Computed values

## dimanganese antimonide (space group #129), (100) slab, t_film = 7.7 Å
DFT (PBE) results
remark: not the ground state; doubtful: it includes the strain energy of another functional's geometry
surface energy σ: 1.07 J/m^2

## magnesium oxide (space group #216), (110) slab, t_film = 8.2 Å
r²SCAN+D4 results
remark: doubtful: it includes the strain energy of another functional's geometry
surface energy σ: 1.55 J/m^2
experiment: MgO (Fm-3m): surface energy = 1.2 J/m² (experimental)

## Sn2SbCl (space group R-3m), (11-20) surface, 9.0 Å film
DFT (PBE) results
surface energy σ: 0.27 J/m^2

## orthorhombic molybdenum digermanide, (100) slab, t_film = 6.3 Å
DFT (PBEsol) results
surface energy σ: 1.99 J/m^2

## wurtzite cadmium sulfide (space group #186), (11-20) slab, t_film = 8.4 Å
PBE+D4 results
remark: doubtful: it includes the strain energy of another functional's geometry
surface energy σ: 0.48 J/m^2

## Ge2STe (space group #8), (010) slab, t_film = 4.0 Å
DFT (PBE) results
surface energy σ: 0.16 J/m^2

## alpha-titanium, (0001) slab, t_film = 15.8 Å
DFT-LDA results
surface energy σ: 2.23 J/m^2
experiment: Ti (P63/mmc): mean surface energy = 1.7 J/m²

## Nb5Te4 (space group #87), (001) slab, t_film = 5.5 Å
PET-MAD-S 1.6 (machine-learned potential) results
surface energy σ: 1.04 J/m^2

## NbTa2CN2 (space group #38), (010) slab, t_film = 4.6 Å
PET-MAD-S 1.6 (machine-learned potential) results
surface energy σ: 3.21 J/m^2

## B2 AgMg, (110) slab, t_film = 11.6 Å
EAM (force field) results
surface energy σ: 0.63 J/m^2

## B1 rubidium hydride, (110) slab, t_film = 16.8 Å
MACE-MPA-0+D3(BJ) (machine-learned potential) results
surface energy σ: 0.39 J/m^2

## AlInSc3N5 (space group #107), (110) slab, t_film = 4.5 Å
DFT (PBEsol) results
surface energy σ: 1.12 J/m^2